Calculations on In3GaP2Sb2 in Cm with LAK (remark: doubtful: it includes the strain energy of another functional's geometry) yield a formation energy from the elements of -0.32 eV per atom.

Calculations on MnCo3 in P4/mmm with MEAM (force field) (remark: without LO-TO splitting) yield a highest phonon wavenumber at q = 0 (without LO–TO splitting) of 249 cm^-1.

With TASK, we obtain for tetragonal AgFRaS in #129 (+1.5% uniaxial strain along [001]) a me* of 0.42 m_0.

Calculations on monoclinic Cd2HgMg2S4Se in #5 (C2 order with 61% unlike pairs) with PET-OMAD-S (machine-learned potential) yield a formation energy from the elements of -0.77 eV per atom.